First-principles data

orthorhombic TaNbCN (Pmm2) (m/n superlattice, m = 4, n = 4) was studied in PBE, where its E_f equals -0.71 eV per atom.
orthorhombic ZrSnHf2O8 (Cmmm) (m/n superlattice, m = 2, n = 2) was studied in SevenNet-l3i5 (machine-learned potential), where its E_f equals -2.99 eV per atom.
Within PBEsol, a free-standing 2D crystal of GaSe (180°-twisted bilayer with Se in the hollow position) is found to have a computed smallest direct gap of 1.448 eV.
Cd4BiAsCl2 (P3m1) (2 + 2 superlattice) was studied in PBE, where its volume per atom equals 33.4 Å³/atom.
Within rev-vdW-DF2, orthorhombic Sn2SeS (Pmc2_1) is found to have a hole effective mass mh* harmonically averaged over directions of 0.328 m₀.
TaVNbCN2 (Amm2) (2 + 2 superlattice) was studied in r2SCAN, where its E_f equals -0.94 eV per atom.
AgAlSeS (I212121) (1 + 1 superlattice) was studied in HSE06@PBE, where its computed energy band gap equals 2.67 eV.
rhombohedral Zr3Nb3Hg2 (R-3) (m/n superlattice, m = 2, n = 2) was studied in LDA (remark: doubtful: it includes the strain energy of another functional's geometry), where its E_f equals -0.29 eV per atom.
A sheet of GeSc2Se2Te2 was studied in optB88-vdW, where its computed energy band gap equals 0.20 eV.
HfVO4 (I-4m2) was studied in PBE+U, where its magnetic moment per atom equals 0.17 Bohr magnetons per atom.
Within rVV10, a free-standing 2D crystal of BiSbSe2Te (bilayer, parallel stacking, Se over Bi) is found to have an ionization energy of 5.61 eV.
A free-standing 2D crystal of MoSTe (two stacked monolayers, same orientation, tellurium over hollow sites) was studied in PBE+D3(BJ) (remark: doubtful), where its ionization energy equals 5.88 eV.